Formula & Symmetry & System & Method & Remark & Result \\
\hline
WSn3S4Se4 & Pm & - & rev-vdW-DF2 & - & DOS within ~0.4 eV of E$_F$ 0.245 states/eV per atom \\
Mg$_3$AlB$_8$ & P6/mmm & - & TPSS & - & DOS within ~0.4 eV of E$_F$ 0.184 states/eV per atom \\
AgTiSnS4 & Imma & +2% uniaxial strain along [001] & PBEsol & - & DOS within ~0.4 eV of E$_F$ 0.323 states/eV per atom; energy relative to the unstrained structure 1.400 meV per atom; uniaxial stress σ (positive in tension) 1.144 GPa \\
Sr$_2$Cu$_2$O$_5$ & Pbam & uniaxial [001] strain of -2% & AM05 & - & DOS within ~0.4 eV of E$_F$ 0.545 states/eV per atom \\
Ti$_5$Co$_2$ & C2/c & - & r2SCAN+rVV10 & doubtful: the average over energy may be far from the value at the Fermi level itself, and can even change the other way & DOS within ~0.4 eV of E$_F$ 0.868 states/eV per atom \\
BAl$_6$P$_6$Sb & R3m & - & PBEsol & - & DOS within ~0.4 eV of E$_F$ 0.105 states/eV per atom \\
Pt$_2$PdSe$_6$ & P$\bar{3}$1c & - & rVV10 & - & DOS within ~0.4 eV of E$_F$ 0.372 states/eV per atom; relative energy vs. the P$\bar{3}$1m ordering with 67% heteroatomic pairs 2.955 meV per atom \\
Mn4Pt2Pd2CoNi3 & I4mm & on the lattice of Mn4Fe2Pd2CoNi3 & r2SCAN & - & DOS within ~0.4 eV of E$_F$ 0.639 states/eV per atom; spin polarization P close to the Fermi level -18.99 %; maximum spin magnetic moment on a single atom 3.836 μ_B \\
BaBiO3 & Pm-3m & - & HSE12 & doubtful: the cells may differ in a second way, such as a distortion that only some of them made, so their differences needn't come from the stated change & DOS within ~0.4 eV of E$_F$ 0.120 states/eV per atom \\
NbS$_2$ & P6$_3$/mmc & - & rev-vdW-DF2 & - & DOS within ~0.4 eV of E$_F$ 0.595 states/eV per atom \\
VWMoPd & P4mm & P4mm order with 29% unlike pairs & SOGGA & - & DOS within ~0.4 eV of E$_F$ 0.706 states/eV per atom \\
Co5GaC2 & Immm & -0.5% biaxial strain in the (001) plane & PBEsol & - & DOS within ~0.4 eV of E$_F$ 0.840 states/eV per atom; maximum spin magnetic moment on a single atom 0.941 μ_B; mean in-plane normal stress in the tension-positive convention -1.747 GPa \\